We ran r2SCAN ΔSCF on r2SCAN+rVV10 geometries on a Xe atom (bonded to Al of the surface) of reacted XeF2 (split into Xe (on Al) and 2 × F (on Al)) on pristine AlN(10$\bar{1}$0) (coverage 1.08 per nm²) (remark: not checked against measurements; other products may be lower) and found that its Xe 3d5/2 binding energy shift relative to Xe bonded to 2 F in gas-phase XeF$_{2}$ is -3.99 eV, its ΔBE_initial(Xe 3d5/2) vs. Xe bonded to 2 F in XeF$_{2}$(g) is -2.60 eV and its final-state effect on the Xe 3d5/2 core-electron binding energy shift from Xe bonded to 2 F in gaseous XeF$_{2}$ is -1.39 eV.